Computed values

At the optB88-vdW//rev-vdW-DF2 level, the reaction CH3CH2O* → CH3CHO* + H* on Ru(0001) (remark: not checked against measurements) shows an energy change of the surface reaction, each species adsorbed on its own of 0.10 eV. At the B2GP-PLYP-D3(BJ)//ωB97X-D3(BJ) level, the gas-phase dissociative ionization e⁻ + Nb(NtBu)H2 → NbH2 + NtBu⁺ (rearranged) + 2 e⁻ (remark: not checked against measurements) shows a thermochemical threshold at 0 K of 12.05 eV. At the B3LYP-D4/C-PCM level, the third transition state in the aqueous cleavage of the Si-N bond of Si(OSi(OH)3)(OH)2-NHSiH3 (a cluster model of nitride with silica on it) by HF2⁻ (3 further explicit waters, etchant at 1 mol/L, associative path; at this point: Si-N breaks) shows a Si-N bond distance (bond to the leaving group) of 2.475 Å and an imaginary-mode frequency νi (magnitude) of 144 cm-1. According to RPBE, Heusler Pd2HfAl (space group Fm-3m) (remark: not checked against measurements; the lattice has imaginary phonons at 295 K in one or more functionals) has a ballistic-limit conductance per cross-sectional area, current crossing the (001) plane of 0.586 ×10¹⁵ S/m², a ballistic-limit conductance per cross-sectional area, current crossing the (110) plane of 0.662 ×10¹⁵ S/m², a ballistic-limit conductance per cross-sectional area, current crossing the (111) plane of 0.712 ×10¹⁵ S/m² and an orientation-averaged ballistic conductance per unit area of 0.662 ×10¹⁵ S/m². At the RPBE//rev-vdW-DF2 level, CH3N(CH3)CH2C(CH2)O adsorbed on Ni-terminated δ-Ni2Si(100) (axes b < a < c) (remark: the same calculation in rev-vdW-DF2 missed its lab check) shows an E_f (vs. CH4(g), H2O(g), NH3(g), H2(g)) of 6.14 eV. According to DFT (LDA), perovskite-phase SrTiO3 ((111) film at +1% biaxial strain, space group Cc, pseudocubic axes a ≤ b ≤ c, single domain at 0 K and fixed strain) (remark: the same calculation in r2SCAN+rVV10 missed its lab check; a very soft mode makes the permittivity uncertain normal to the film; functionals disagree over twofold along one direction; functionals disagree on how polar it is; the cell is polar, so this may be a frozen ferroelectric's response; omits the quantum motion that keeps real SrTiO3 non-polar) has a lowest principal static dielectric constant of 398, a middle eigenvalue of ε_static of 940 and a static dielectric constant εs (largest principal component) of 1390. At the LAK on r²SCAN geometries level, a Zn atom (bonded to 4 O at 1.91 to 2.06 Å) in amorphous oxide with a metal composition of In:Ga:Zn = 1:3:2 (defect-free, quenched sample 4) (remark: such values missed their lab check; a learned potential made the glass) shows a ⁶⁷Zn quadrupolar coupling constant C_Q of 22.4 MHz. According to transition-state theory on HSE06-D3(BJ)//r²SCAN+rVV10, the reaction HfCl4 → HfCl3* + Cl* at a full inhibitor layer of (dimethylamino)trimethylsilane (bound by SiMe3(NMe2) + H* → SiC3H9* + C2H7N; 2.8 per nm²) on Cu native-oxide surrogate, Cu2O(100) with 5.6 bridging OH per square nanometer (1.43 nm² cell, gas at 10 Pa) (remark: not checked against measurements; a product has no bond to the surface, and might desorb; a surface atom is drawn up, over an unknown barrier; with estimated vibrations) has a log10(net TOF / s⁻¹) at 150 °C, without competing reactions of -9.3, a log10(net TOF / s⁻¹) at 250 °C, without competing reactions of -7.8 and a log10(net TOF / s⁻¹) at 350 °C, without competing reactions of -6.8. At the optB88-vdW//rev-vdW-DF2 level, AlH(CH3)I_ads → Al(CH3)I_ads + H_ads on aluminum-terminated Al3Ti(110) (remark: the same calculation in rev-vdW-DF2 missed its lab check) shows an activation barrier relative to the adsorbed reactant of 0.38 eV and an ETS − E(gas-phase reactant) of -1.51 eV. According to B2GP-PLYP-D3(BJ)//ωB97X-D3(BJ), the gas-phase dissociative electron attachment e⁻ + AlCl(OEt) → AlCl⁻ + OEt (remark: not checked against measurements; a structure keeps a stray imaginary mode) has a thermochemical threshold at 0 K of 2.78 eV. According to LAK, L21 AlHfCu2 (r2SCAN structure) has a ballistic-limit conductance per cross-sectional area, current crossing the (001) plane of 0.582 ×10¹⁵ S/m², a ballistic-limit conductance per cross-sectional area, current crossing the (110) plane of 0.624 ×10¹⁵ S/m² and a ballistic-limit conductance per cross-sectional area, current crossing the (111) plane of 0.669 ×10¹⁵ S/m². At the DFT-r2SCAN level, interstitial B at the coincidence interface of NiAl(110) with bcc Ta(110) (one solute atom per 0.70 nm², matched at 2:3 surface cells, rotated by 0°, Ta strained by 0.1% and 0.1%) (remark: not checked against measurements; an idealized interface, with no sites tried inside the Ta; the conductor would break within itself first) shows an energy to move a solute from an interstitial site in bulk NiAl to the NiAl fracture surface (negative if bound) of -2.31 eV. According to ωB97M-V//ωB97X-D3(BJ), the gas-phase dissociation In(OSiH3)⁻ → In + SiH3O⁻ (remark: not checked against measurements) has a 0 K dissociation energy of 1.53 eV. At the RPBE on r²SCAN geometries level, Cu on Ta's site in amorphous Ni50Ta50 (mean over sites) (remark: not checked against measurements; a learned potential made the glass; only 2 sites gave a value) shows an E_sub with μ_Cu and μ_Ta set to the bulk elements of 0.14 eV. At the ωB97M-V//r²SCAN+rVV10 level, SiH2I2 adsorbed on F-terminated Si(100)-(2×1) with one F per dimer atom (coverage 0.85 per nm², reacted: split into SiH2FI (with F from the surface, unbound) and I (on Si), 1 I-Si bond opened) (remark: not checked against measurements; other products may be lower) shows an energy change on reactive adsorption of the gas-phase molecule (negative if exothermic) of -0.99 eV. At the r²SCAN-D4//ωB97X-D3(BJ) level, the gas-phase dissociative ionization e⁻ + HfF4(PMe3) → HfF4⁺ + PMe3 + 2 e⁻ (remark: not checked against measurements) shows a thermochemical threshold at 0 K of 14.65 eV.